{"formula": "Li-Sr-In compound Li₂Sr₃In", "sg": "P3̄m1, #164", "xc": "r2SCAN meta-GGA", "average Bader charge of Sr [e]": 1.12, "average Bader charge of In [e]": -3.31}